DFT results

RPBE gives a single Nb adatom at a densely packed step edge of Mo(110) (remark: the same calculation in r2SCAN+rVV10 missed its lab check on barriers) an upper-terrace surface diffusion activation energy, hop mechanism of 0.457 eV, an activation energy for adatom hopping along the foot of the step of 0.549 eV, an activation energy for hopping down over the step edge, starting at the upper edge of 1.435 eV, an excess energy of the hop-down transition state over the terrace-hop transition state of 1.371 eV, an E$_{a}$ for step descent by exchange (initial state at the upper step edge) of 0.687 eV and an Ehrlich-Schwoebel (ES) barrier, exchange mechanism, as descent saddle minus terrace saddle of 0.623 eV.
RPBE predicts that one adsorbed hafnium atom at a step with a triangular microfacet (B type) on the (111) surface of platinum (remark: the same calculation in r2SCAN+rVV10 missed its lab check on barriers; a lower route may have been missed; the adatom is metastable, as it's lower once it enters or rearranges the surface) has an upper-terrace surface diffusion activation energy, hop mechanism of 0.168 eV and an excess energy of the hop-down transition state over the terrace-hop transition state of 0.942 eV.
r2SCAN+rVV10 gives one adsorbed copper atom at a step with a triangular microfacet (B type) on the (0001) surface of osmium (remark: this method missed its lab check on barriers) an upper-terrace surface diffusion activation energy, hop mechanism of 0.170 eV, an activation energy for adatom hopping along the foot of the step of 0.504 eV, an activation energy for hopping down over the step edge, starting at the upper edge of 0.475 eV and an excess energy of the hop-down transition state over the terrace-hop transition state of 0.345 eV.
DFT (PBEsol) gives a single Fe adatom at a close-packed step of Ag(100) (remark: the same calculation in r2SCAN+rVV10 missed its lab check on barriers; the adatom is metastable, as it's lower once it enters or rearranges the surface) an upper-terrace surface diffusion activation energy, hop mechanism of 0.746 eV, an activation energy for adatom hopping along the foot of the step of 0.457 eV, an activation energy for hopping down over the step edge, starting at the upper edge of 0.986 eV, an excess energy of the hop-down transition state over the terrace-hop transition state of 0.335 eV, an E$_{a}$ for step descent by exchange (initial state at the upper step edge) of 0.306 eV and an Ehrlich-Schwoebel (ES) barrier, exchange mechanism, as descent saddle minus terrace saddle of -0.344 eV.
DFT (PBEsol) predicts that a single In adatom at a densely packed step edge of Rh(100) (remark: the same calculation in r2SCAN+rVV10 missed its lab check on barriers) has an upper-terrace surface diffusion activation energy, hop mechanism of 0.562 eV, an activation energy for adatom hopping along the foot of the step of 0.398 eV, an activation energy for hopping down over the step edge, starting at the upper edge of 0.804 eV and an excess energy of the hop-down transition state over the terrace-hop transition state of 0.315 eV.
DFT (PBEsol) predicts that one adsorbed titanium atom at a step with a triangular microfacet (B type) on the (111) surface of iridium (remark: the same calculation in r2SCAN+rVV10 missed its lab check on barriers) has an upper-terrace surface diffusion activation energy, hop mechanism of 0.379 eV, an activation energy for adatom hopping along the foot of the step of 0.356 eV, an activation energy for hopping down over the step edge, starting at the upper edge of 0.641 eV, an excess energy of the hop-down transition state over the terrace-hop transition state of 0.370 eV, an E$_{a}$ for step descent by exchange (initial state at the upper step edge) of 0.790 eV and an Ehrlich-Schwoebel (ES) barrier, exchange mechanism, as descent saddle minus terrace saddle of 0.520 eV.